{"formula": "ion-pair production in the gas phase (e + Ru(CO)4(OH2) → H2O⁺ + Ru(CO)4⁻ + e)", "xc": "ωB97M-V//ωB97X-D3(BJ)", "remark": "not checked against measurements; far from the other functionals", "0 K thermochemical limit for the reaction [eV]": 11.10}
{"formula": "Si2N2O", "sg": "Cmc21", "case": "vacancy of Si next to interstitial H, charge -2, spin 1/2, about C1 symmetry, nucleus: N with 2 Si at 1.69 to 1.70 Å, with the most spin", "xc": "hybrid DFT (HSE06)", "p contribution to the site's PAW-sphere spin magnetisation [electrons]": 0.509}
{"formula": "Ni", "sg": "Fm-3m", "case": "Cu migration by the vacancy mechanism, path: the lowest for long-range travel, on Ni's site, paired with a vacancy of Ni", "xc": "RPBE", "remark": "a rival form or path lies close; this method missed its lab check", "Em(ΔV/V0 = -1.5%, hydrostatic strain) [eV]": 1.106, "Em(ΔV/V0 = +1.5%, hydrostatic strain) [eV]": 1.043, "activation energy for migration in the most favorable orientation, (111) biaxial strain of -2% [eV]": 1.112, "activation energy for migration in the most favorable orientation, (111) biaxial strain of +2% [eV]": 1.012, "migration energy at -1% strain under uniaxial stress along [100], most favorable orientation [eV]": 1.039, "migration energy at +1% strain under uniaxial stress along [100], most favorable orientation [eV]": 1.002}
{"formula": "elementary step Ti(NH2)I3* → TiI3* + NH2* on TiN(100) with mixed N/Ti termination", "xc": "harmonic transition-state theory on RPBE//rev-vdW-DF2", "log10 of the forward rate constant in s⁻¹ at 200 °C": -2.6, "log10 of the forward rate constant in s⁻¹ at 300 °C": 0.3, "log10 of the forward rate constant in s⁻¹ at 400 °C": 2.2, "log10 of the reverse rate coefficient in s⁻¹ per surface site at 300 °C, for unit coverages of the reacting species": 9.4}
{"formula": "melt-quenched amorphous InGaZnO4 (quench rate 3 K/ps)", "case": "O atom (bonded to 2 In and 2 Zn at 2.00 to 2.15 Å), defect-free, melt-quenched sample 5", "xc": "r2SCAN with semicore states", "remark": "such values missed their lab check; a learned potential made the glass", "C_Q(¹⁷O) [MHz]": -4.37}
{"formula": "hydroxylated MgO(111), with 13.1 bridging OH per nm²", "case": "band of the antisymmetric deformation of CH3 bonded to Si (6 modes per cell) at the reacting site after the step O-H* + SiMe3(NMe2) → O-SiMe3* + HNMe2, A_cell = 0.9 nm²", "xc": "r2SCAN+rVV10", "remark": "such values missed their lab check in r2SCAN+rVV10; the product may have lower forms", "lowest harmonic frequency in the band [1/cm]": 1443, "harmonic wavenumber of the highest mode in the band [1/cm]": 1485}
{"formula": "4H-silicon carbide", "case": "Ba substitutional on C, substitutional site 2b, coordination number 4 with Si ligands, mean bond length at the site 1.88 Å", "xc": "DD-RSH-CAM", "E(3+/2+) - E_VBM [eV]": 1.19, "E_CBM - E(3+/2+) [eV]": 2.15, "E(0/-) - E_VBM [eV]": 2.48, "E_CBM - E(0/-) [eV]": 0.86, "E(-/2-) - E_VBM [eV]": 2.75, "E_CBM - E(-/2-) [eV]": 0.59}
{"formula": "ordered Ge0.25Si0.75", "sg": "P-4m2", "case": "I substitutional on Ge, ordered phase of the alloy", "xc": "DD-RSH-CAM", "nearest-neighbour I–Si distance, charge state +1 [Å]": 2.71, "displacement of I from the lattice site in charge state +1 [Å]": 0.09, "nearest-neighbour I–Si distance, charge state 0 [Å]": 2.69, "displacement of I from the lattice site in charge state 0 [Å]": 0.28}
{"formula": "rutile TiO2 with 5.2 substitutions per nm² (2 Cl for one O) on its originally clean (110) facet", "case": "A = 1.15 nm² per surface cell", "xc": "r2SCAN+rVV10", "remark": "a rebuilt layer, which a real surface needn't reach; from a provisional projection; sensitive to the slab's thickness", "mean ICOHP of the intact Ti–O back bonds before modification, for surface Ti bonded to 1 Cl of the added atoms [eV]": -4.24, "average Ti-O back-bond ICOHP after surface modification (unbroken bonds, surface Ti with 1 added Cl) [eV]": -4.51}
{"formula": "atomic sulfur on hydrogen-terminated silicon (111) with one hydrogen per top-layer silicon atom", "case": "coverage 0.87 per nm², reacted: SH (with H from the surface, on Si)", "xc": "r2SCAN+rVV10", "remark": "not checked against measurements; other products may be lower", "reactive adsorption energy from the gas (negative if exothermic) [eV]": -3.82}
{"formula": "Ru(0001) (clean surface)", "case": "C atom (bonded to 3 H and Pt) of intact adsorbed Pt(MeCp)Me3, surface coverage 0.99 nm⁻²", "xc": "r2SCAN ΔSCF on r2SCAN+rVV10 geometries", "remark": "its lab check passed, but had no case like this; partly dissociated, with a bond stretched by over 18%; at best metastable, as a reacted form is lower; a charge-transfer final state, so the main line may lie higher", "BE(C 1s) relative to the Fermi edge with single-line experimental calibration [eV]": 283.77}
{"formula": "surface-bound CH3O on the (111) facet of platinum", "case": "lateral cell area: 1.29 nm²", "xc": "rev-vdW-DF2", "work function at a coverage of 0.8 per nm² [eV]": 5.39, "Bader net charge per adsorbed species (mean) at 0.8/nm² [e]": -0.34, "work function at a coverage of 3.1 per nm² [eV]": 5.05, "Bader net charge per adsorbed species (mean) at 3.1/nm² [e]": -0.33, "work function at a coverage of 4.7 per nm² [eV]": 4.70, "Bader net charge per adsorbed species (mean) at 4.7/nm² [e]": -0.35}
{"formula": "atomic Cl adsorbed on Mo(110), with half a layer of O in threefold hollows (2×1)", "case": "coverage of 0.89 nm⁻²", "xc": "r2SCAN+rVV10", "substrate deformation energy E_def,sub [eV]": 0.19, "interaction energy between the distorted adsorbate and distorted surface [eV]": -4.16, "E_ads,nl (nonlocal dispersion part of the adsorption energy) [eV]": -0.21, "ΔZPE_ads [eV]": 0.04, "highest harmonic vibrational frequency of the adsorbate [1/cm]": 295}
{"formula": "hydrogenated amorphous silicon carbonitride (SiCN:H) with 21% H (modelled as Si46N32C26H28)", "case": "one NO molecule", "xc": "PBE0-D3(BJ) on r2SCAN+rVV10 geometries", "remark": "not checked against measurements; the glass is a bond-switching model; the search can miss sites where the gas takes an electron or reacts; for the intact gas, which may also react with the glass; may be too low, as a cell with no path isn't counted; in some cells the gas reacts beyond the saddle", "gas permeation barrier, taken as the maximum insertion energy along the easiest path through the glass with respect to the free gas (median of 3 supercells) [eV]": 1.01, "diffusion energy barrier ΔE_diff (top of the easiest pathway through the glass, with the lowest-energy site as zero), median value for 3 cells [eV]": 1.32}
{"formula": "the reaction SiH2OCH(CH2N(CH3)2)(CH3)* → SiHOCH(CH2N(CH3)2)(CH3)* + H* on Si-terminated NiSi2(111)", "xc": "optB88-vdW//rev-vdW-DF2", "remark": "not checked against measurements", "reaction energy for separately adsorbed reactants and products [eV]": 0.36}
{"formula": "YRh2B2C", "sg": "I4/mmm", "case": "crystal structure from r2SCAN", "xc": "hybrid DFT (HSE06)", "resistivity–mean free path product for transport along a, constant-λ approximation [×10⁻¹⁶ Ω m²]": 14.4, "resistivity–mean free path product for transport along c, constant-λ approximation [×10⁻¹⁶ Ω m²]": 16.1, "ρλ product (constant mean free path, from the direction-averaged conductivity) [×10⁻¹⁶ Ω m²]": 14.9}